Calculated properties

According to vdW-DF2, MoO2Cl2 adsorbed on bare Ru(0001) (coverage 0.99 per nm², intact) (remark: partly dissociated, with a bond stretched by over 18%; at best metastable, as a reacted form is lower in r2SCAN+rVV10) has a d_min(Mo_ads-Ru_surf) of 2.53 Å.